DFT results

## Q³ α-cristobalite SiO2(101) surface (4.9 SiOH nm⁻²), band of the bend of OH bonded to Si (mixed with the Si-O stretch of OH bonded to Si; motion of the slab's own bonds; one mode per cell) at the reacting site before the step O-H* + Ir(EtCp)(cod) → O-Ir(cod)* + EtCpH (cod = 1,5-cyclooctadiene), cell area 1.6 nm²
DFT (PBEsol) results
remark: such values missed their lab check in r2SCAN+rVV10
harmonic wavenumber: 991 cm-1

## clean (0001) surface of ruthenium, surface Ru atom (bonded to 9 Ru, and to C of the adsorbate; level with the adsorbate-free surface's top heavy atom) beside the adsorbed product of the step Ru(EtCp)2 → Ru(EtCp)* + EtCp*, surface concentration Γ = 0.99 nm⁻²
r2SCAN on r2SCAN+rVV10 geometries results
remark: the product may have lower forms
Bader charge of Ru (ground state): 0.10 e
Bader charge of Ru (with the core hole, counting its charge): -0.21 e

## α-quartz GeO2 (P3121), F on O's site next to Y on Ge's site, charge -1, spin 1/2, about C1 symmetry
HSE06 hybrid DFT results
remark: this charge is never the stable one
net spin on all the F atoms: 0.13 electrons
net spin on all the Ge atoms: 0.49 electrons
net spin on all the O atoms: 0.34 electrons
net spin on all the Y atoms: 0.04 electrons

## MoO2Br2(ads) → MoO2Br(ads) + Br(ads) on Mo(321) at a H precoverage of 10.8 nm⁻², surface cell area 1.11 nm²
RPBE//rev-vdW-DF2 results
remark: the layer rearranges into a higher form than its reference, and a lower one may exist; the clean surface's value is doubtful
energy of the transition state less that on the clean surface, both relative to the gas: 1.75 eV